According to r²SCAN, Zn2MgCa2 (Immm) has an absolute value of eQV_zz/h at the magnesium nucleus of 8.28 MHz, a highest nuclear quadrupole resonance frequency of magnesium of 2.49 MHz, a zz component of the Zn electric-field-gradient tensor in its principal axis system of 2.77 ×10²¹ V/m², a zinc electric field gradient (EFG) asymmetry parameter of 0.55, an absolute value of eQV_zz/h at the zinc nucleus of 8.17 MHz and a highest nuclear quadrupole resonance frequency of zinc of 2.33 MHz. At the r2SCAN+rVV10 level, BiBa8Sb3Br4 (R-3m) shows an absolute value of eQV_zz/h at the antimony nucleus of 80.0 MHz and a highest nuclear quadrupole resonance frequency of antimony of 24.0 MHz.